First-principles data

Within PBEsol, VSe (vanadium monoselenide) [No. 63] is found to have a maximum local spin moment of 2.001 μ_B. Within r2SCAN, Y₂V₂O₇ [No. 12] is found to have a maximum local spin moment of 0.830 μ_B. A (001) slab of LuVO₃ [No. 62] (film thickness 5.1 Å) was studied in r2SCAN, where its maximum local spin moment equals 1.511 μ_B. Within r2SCAN, a (100) slab of NiSb₂O₆ (nickel antimonate) [No. 136] (film thickness 9.3 Å) is found to have a maximum local spin moment of 1.692 μ_B.